Calculations on AlN (P63mc) with Te on 6.25% of the N sites (3.0×10²¹ cm⁻³) (periodic array of neutral dopants, at the undoped r2SCAN lattice, no spin-orbit coupling) with LAK on r²SCAN geometries (remark: not checked against measurements; the structure may be peculiar to so small a cell) yield a calculated mean energy of the 2nd-lowest spin-minority impurity band within the band gap above the VB edge of 0.86 eV, a calculated minimum of the second-lowest minority-spin dopant-induced band in the gap relative to the valence band maximum of 0.16 eV, a calculated upper edge of the second-lowest minority-spin in-gap impurity band relative to the VBM of 1.40 eV, a filling of the second-lowest minority-spin impurity band in the gap of 100 %, a Te site projection of the second-lowest impurity band in the minority-spin gap of 46 % and a fraction of the second-lowest minority-spin in-gap impurity band localized on the neighbors of Te of 12 %.

With HSE06 ΔSCF on r²SCAN+rVV10 geometries, we obtain for a surface Zn atom (bonded to 3 O, and to Cl of the adsorbate; 1.3 Å below the adsorbate-free surface's top heavy atom) beside intact adsorbed AlCl3 on (0001) face of wurtzite-structure ZnO after hydroxylation, carrying 5.6 OH bridges per nm² (θ = 0.92 nm⁻²) (remark: its lab check passed, but had no case like this; the slab has an unscreened polarization field; partly dissociated, with a bond stretched by over 18%; the slab's own field lowers the top's lines by roughly 0.2 eV against the substrate's; at best metastable, as a reacted form is lower; a bond of the surface opens) a ΔEB(Zn 2p3/2) relative to the substrate line of 0.60 eV.